Computed values

chalcopyrite AlAgSe2 [I-42d], Ta-on-Ag substitution (Ta_Ag), sublattice concentration 1/10 by B1WC (remark: doubtful: the moment doesn't fit the electron count, so bands are partly filled on this k-mesh) => calculated largest spacing between adjacent energy levels near the Fermi level 1.312 eV, calculated energy of the lowest unoccupied state relative to the highest occupied state 0.000 eV, total spin moment per cell 3.75 μ_B, maximum local spin moment 1.943 μ_B [experiment: undoped AlAgSe2 (chalcopyrite, I-42d): band gap 2.55 eV]